First-principles data

KNaPdSe₂ (potassium sodium palladium selenide) [Cmc2₁, No. 36], Ag_Pd center, 1 out of 6 by DFT (LDA) (remark: doubtful: it includes the strain energy of another functional's geometry) => substitution energy 1.04 eV
ScI3, Lu substituting for Sc in a sheet, 1 in 8 by AM05 (remark: doubtful: it includes the strain energy of another functional's geometry) => substitution energy -0.23 eV
InAl₂As₃ (indium aluminum arsenide) [Cc, No. 9], Pb_In center, 1 out of 8 by WC (remark: doubtful: it includes the strain energy of another functional's geometry) => substitution energy 1.27 eV
In₃Al₂PSb₄ [R3m, No. 160], Sn_Sb center (site 2 of 4), 1 out of 16 by MACE-MPA-0 (machine-learned potential) => substitution energy 0.42 eV
Ba2SnTiO6 [Fm-3m], Ga substituting for Ti, 1 in 4 by DFT-r2SCAN => substitution energy 6.42 eV
NbS3-I [P-1], V substituting for Nb (site 1 of 2), 1 in 8 by r2SCAN+rVV10 => substitution energy 0.85 eV
Ti-Al compound Ti₄Al [C2/c, No. 15], Sn_Al center, 1 out of 6 by mBEEF (remark: doubtful: it includes the strain energy of another functional's geometry) => substitution energy -0.39 eV
L21 MgNi₂Sb, Ag_Ni center, 1 out of 16 by DFT-r2SCAN => substitution energy 1.02 eV
Sr₂Cu₃O₅ (strontium copper oxide) [Cmmm, No. 65], S_O center (site 2 of 3), 1 out of 20 by DFT-r2SCAN => substitution energy 2.33 eV
Ruddlesden-Popper Ba₂ZrO₄ [I4/mmm, No. 139], C_O center (next to 2 Zr), 1 out of 20 by DFT-PBEsol => substitution energy 9.19 eV
beta-CuCNS [P6₃mc, No. 186], Ca_Cu center, 1 out of 8 by DFT-r2SCAN => substitution energy -0.72 eV
Mo-Ir compound MoIr₇ [Fm3̄m, No. 225], Ag_Ir center (next to 12 Ir), 1 out of 28 by DFT-HSE06 (remark: doubtful: it includes the strain energy of another functional's geometry) => substitution energy 1.62 eV